Computed values

When H2S adsorbed on bare Si(100), with buckled dimers (p(2×2)) (coverage 0.85 per nm², intact) is calculated with RPBE-D3//r²SCAN+rVV10 (remark: the same calculation in r2SCAN+rVV10 missed its lab check; at best metastable, as a reacted form is lower in r2SCAN+rVV10), the E_slab+ads − E_slab − E_ads,free is -0.86 eV. When Al(CH3)BrCl adsorbed on the Al/Sc-terminated Al3Sc(111) surface is calculated with rev-vdW-DF2 (remark: this method missed its lab check; some starts fell apart, so it may be short-lived), the chemisorption or physisorption energy (negative if bound) is -1.86 eV and the formation energy relative to Al(s), HBr(g), CH4(g), HCl(g) and H2(g) is -3.38 eV. We ran rev-vdW-DF2//r²SCAN+rVV10 on 1,2,4-triazole adsorbed on α-cristobalite SiO2(101) with 4.9 single silanols per nm² (non-dissociative adsorption, θ = 0.61 nm⁻²) (remark: the same calculation in r2SCAN+rVV10 missed its lab check) and found that its E_slab+ads − E_slab − E_ads,free is -1.11 eV. We ran ωB97M-V//r²SCAN+rVV10 on ZnMe2 adsorbed on bare bixbyite In2O3(111) (non-dissociative adsorption, θ = 0.56 nm⁻²) (remark: not checked against measurements; at best metastable, as a reacted form is lower in r2SCAN+rVV10) and found that its E_slab+ads − E_slab − E_ads,free is -1.13 eV. We ran rev-vdW-DF2 on adsorbed MoI4 on silicon-terminated MoSi2(10-11) (hexagonal polymorph) (remark: this method missed its lab check; the surface itself rearranges) and found that its chemisorption or physisorption energy (negative if bound) is -3.66 eV and its formation energy, ΔE_form, using solid Mo, HI gas and H2 gas as references is -4.60 eV. When H2O2 on AlN(0001) terminated by a 3:1 mix of NH2 and NH3 on the top Al atoms (non-dissociative adsorption, θ = 1.00 nm⁻²) is calculated with HSE06-D3//r²SCAN+rVV10 (remark: not checked against measurements; the slab has an unscreened polarization field), the E_slab+ads − E_slab − E_ads,free is -0.43 eV. When AlMe2Cl adsorbed on bare amorphous Al2O3 (coverage 0.90 per nm², intact) is calculated with rev-vdW-DF2//r²SCAN+rVV10 (remark: not checked against measurements; one small patch, and a learned potential made the glass; counts from the monomer, though the vapour can be largely dimers; at best metastable, as a reacted form is lower in r2SCAN+rVV10), the E_slab+ads − E_slab − E_ads,free is -2.57 eV. When C2H6 adsorbate on hydroxylated monoclinic HfO2(-111) with surface densities of 2.3 nm⁻² terminal OH, 2.3 nm⁻² bridging OH and 2.3 nm⁻² H2O (non-dissociative adsorption, θ = 0.76 nm⁻²) is calculated with HSE06-D3//r²SCAN+rVV10 (remark: not checked against measurements), the E_slab+ads − E_slab − E_ads,free is -0.39 eV. When F2 adsorbed on the hydroxylated anatase TiO2 (001) surface (4.7 terminal OH nm⁻²) (non-dissociative adsorption, θ = 0.78 nm⁻²) is calculated with rev-vdW-DF2//r²SCAN+rVV10 (remark: not checked against measurements; the real surface's reconstruction is left out; at best metastable, as a reacted form is lower in r2SCAN+rVV10), the E_slab+ads − E_slab − E_ads,free is -0.28 eV. We ran optB88-vdW//rev-vdW-DF2 on AlH2(EtCp) adsorbed on Al/Ir-terminated IrAl(110) (remark: the same calculation in rev-vdW-DF2 missed its lab check; a bond is so stretched that an adsorbate may be little more than its pieces; a pose with a barely broken bond is lower; some starts fell apart, so it may be short-lived) and found that its chemisorption or physisorption energy (negative if bound) is -3.24 eV and its formation energy, ΔE_form, using solid Al, CH4 gas and H2 gas as references is 4.30 eV. We ran rev-vdW-DF2//r²SCAN+rVV10 on NH3 adsorbed on a freestanding MoS2 monolayer with one S vacancy per 16 top-layer S sites (non-dissociative adsorption, θ = 0.72 nm⁻²) (remark: not checked against measurements) and found that its E_slab+ads − E_slab − E_ads,free is -0.23 eV. When CO2* on O-precovered Ru(0001), 11.8 O nm⁻² (A = 1.02 nm²) is calculated with optB88-vdW//rev-vdW-DF2 (remark: the same calculation in rev-vdW-DF2 missed its lab check on clean surfaces), the chemisorption or physisorption energy (negative if bound) is -0.29 eV. We ran r²SCAN+rVV10 on Ru(EtCp)2 adsorbed on fluorinated wurtzite ZnO(10-10), with 11.9 F per nm² (coverage 0.50 per nm², intact) (remark: not checked against measurements; the surface is metastable, as it has a lower form; a bond of the surface opens) and found that its E_slab+ads − E_slab − E_ads,free is -1.72 eV. When cyclo-C(CH2CH3)CH2CH2CH2CH adsorbed on the Al/Co-terminated CoAl(110) surface is calculated with r²SCAN+rVV10//rev-vdW-DF2 (remark: the same calculation in rev-vdW-DF2 missed its lab check; the slab's lower magnetic state isn't used), the chemisorption or physisorption energy (negative if bound) is -1.33 eV and the formation energy ΔEf with respect to gaseous CH4 and H2 is 5.32 eV. We ran rev-vdW-DF2 on HfF4 adsorbed on the clean β-Mo2N(001) surface (non-dissociative adsorption, θ = 0.69 nm⁻²) (remark: the same calculation in r2SCAN+rVV10 missed its lab check; the surface is metastable, as it has a lower form) and found that its E_slab+ads − E_slab − E_ads,free is -2.41 eV. We ran ωB97M-V//r²SCAN+rVV10 on NF3/a-Si3N4 (4.3 NH2 nm⁻², 4.3 NH nm⁻²) (non-dissociative adsorption, θ = 0.86 nm⁻²) (remark: not checked against measurements; one small patch, and a learned potential made the glass; the surface is metastable, as it has a lower form; at best metastable, as a reacted form is lower in r2SCAN+rVV10) and found that its E_slab+ads − E_slab − E_ads,free is -0.28 eV. When MeSO3H adsorbed on bare W(110) (coverage 0.88 per nm², intact) is calculated with rev-vdW-DF2 (remark: the same calculation in r2SCAN+rVV10 missed its lab check; at best metastable, as a reacted form is lower in r2SCAN+rVV10), the E_slab+ads − E_slab − E_ads,free is -1.01 eV. When Ni(PF3)4 on the Ni/Si-terminated NiSi(111) surface at an initial Si adatom coverage of 13.0 nm⁻² (A = 1.54 nm²) is calculated with RPBE//rev-vdW-DF2 (remark: the same calculation in rev-vdW-DF2 missed its lab check on clean surfaces; the search may have missed a lower arrangement of the layer), the chemisorption or physisorption energy (negative if bound) is 0.25 eV and the coverage-induced change in adsorption energy from the clean surface (positive if weaker) is 0.00 eV. We ran HSE06-D3//r²SCAN+rVV10 on CF4 on Cl-terminated Si0.5Ge0.5(100)-(2×1), with one Cl per dimer atom (non-dissociative adsorption, θ = 0.82 nm⁻²) (remark: not checked against measurements; one random arrangement of the alloy) and found that its E_slab+ads − E_slab − E_ads,free is -0.10 eV. We ran RPBE-D3//r²SCAN+rVV10 on ZnEt2 adsorbed on bare hexagonal La2O3(0001) (non-dissociative adsorption, θ = 0.83 nm⁻²) (remark: not checked against measurements) and found that its E_slab+ads − E_slab − E_ads,free is -0.73 eV. When atomic Cl adsorbed on bare In0.5Ga0.5As(110) (coverage 0.69 per nm²) is calculated with RPBE-D3//r²SCAN+rVV10 (remark: the same calculation in r2SCAN+rVV10 missed its lab check; the alloy is an ordered stand-in), the E_slab+ads − E_slab − E_ads,free is -2.49 eV and the adsorption energy relative to ½ Cl2 is -1.20 eV. When atomic O adsorbate on non-crystalline InGaZnO4 with 6.9 OH per nm² (at an adsorbate coverage of 0.86 per square nanometre) is calculated with r²SCAN+rVV10 (remark: not checked against measurements; one small patch, and a learned potential made the glass; the surface is metastable, as it has a lower form; a bond of the surface opens), the E_slab+ads − E_slab − E_ads,free is -2.28 eV and the adsorption energy relative to ½ O2 is 0.55 eV. When CO2 on an otherwise clean Rh(111) surface (non-dissociative adsorption, θ = 1.01 nm⁻²) is calculated with vdW-DF2 (remark: the same calculation in r2SCAN+rVV10 missed its lab check), the E_slab+ads − E_slab − E_ads,free is 0.21 eV. When atomic Cl adsorbed on GaN(10-10), with one F on each top Ga and one H on each top N (at an adsorbate coverage of 1.01 per square nanometre) is calculated with ωB97M-V//r²SCAN+rVV10 (remark: not checked against measurements), the E_slab+ads − E_slab − E_ads,free is -0.26 eV and the adsorption energy relative to ½ Cl2 is 0.99 eV. When Zr(NEtMe)4 adsorbed on bare cubic TaN(100), distorted (coverage 0.65 per nm², intact) is calculated with r²SCAN+rVV10 (remark: this method missed its lab check; the thin slab distorts; the surface is metastable, as it has a lower form), the E_slab+ads − E_slab − E_ads,free is -3.91 eV. We ran rev-vdW-DF2 on TiCpCl3 adsorbed on Si-terminated C54-TiSi2(111) precovered with 8.8 Cl per nm² (1.36 nm² cell) (remark: this method missed its lab check on clean surfaces; the surface itself rearranges; the layer rearranges into a lower form than its reference; the search may have missed a lower arrangement of the layer; may include a further rebuilding of the surface) and found that its chemisorption or physisorption energy (negative if bound) is -0.61 eV and its coverage-induced change in adsorption energy from the clean surface (positive if weaker) is -0.02 eV. We ran rev-vdW-DF2 on ZrCp(NMe2)3 adsorbed on bare Ni(111) (coverage 1.20 per nm², intact) (remark: the same calculation in r2SCAN+rVV10 missed its lab check) and found that its E_slab+ads − E_slab − E_ads,free is -2.06 eV. We ran RPBE-D3//r²SCAN+rVV10 on SiHCl3 on fluorinated monoclinic ZrO2(-111) with 18.0 F/nm² (non-dissociative adsorption, θ = 0.75 nm⁻²) (remark: not checked against measurements; the surface is metastable, as it has a lower form) and found that its E_slab+ads − E_slab − E_ads,free is -0.32 eV. We ran rev-vdW-DF2 on CO-precovered Mo(110) (10.7 CO per nm²) with adsorbed CO2 (A = 1.12 nm²) (remark: this method missed its lab check on clean surfaces) and found that its chemisorption or physisorption energy (negative if bound) is -0.13 eV. We ran rev-vdW-DF2//r²SCAN+rVV10 on pyridine adsorbed on bare monoclinic WO3(001) (non-dissociative adsorption, θ = 0.92 nm⁻²) and found that its E_slab+ads − E_slab − E_ads,free is -1.37 eV. We ran vdW-DF2 on a trimethylindium molecule adsorbed on the bare (100) surface of TiN (non-dissociative adsorption, θ = 0.86 nm⁻²) (remark: the same calculation in r2SCAN+rVV10 missed its lab check) and found that its E_slab+ads − E_slab − E_ads,free is -0.84 eV. We ran RPBE//rev-vdW-DF2 on SiCl2 adsorbed on the Si/Ti-terminated Ti5Si3(0001) surface (remark: the same calculation in rev-vdW-DF2 missed its lab check; the program warned about an electronic state; some starts fell apart, so it may be short-lived) and found that its chemisorption or physisorption energy (negative if bound) is -2.58 eV and its E_form (ref. HCl(g), SiH4(g), H2(g)) is -2.66 eV.